[HSE06+TS (on r2SCAN+rVV10's structures)] VS2 [R-3m], scheme: MBD-FI, parts: layers: exfoliation energy per unit area (HSE06+TS-vdW) = 17.7 meV Å⁻²
[r2SCAN+rVV10] Li2PaI6 [Pnma]: formation energy from the elements = -1.25 eV atom⁻¹
[r2SCAN+rVV10] Sr₂HgTe₂ [P4/nmm, No. 129]: computed E_g^dir = 1.58 eV
[r2SCAN meta-GGA] Chevrel-phase Mo₃Se₄: theoretical density = 6.44 g cm⁻³, energy relative to competing phases = 38 meV per atom, atomisation energy per atom = 4.46 eV atom⁻¹, DOS at E_F = 0.49 per eV per atom [experimental value: density = 6.8 g/cm³ (X-ray density from lattice parameters)]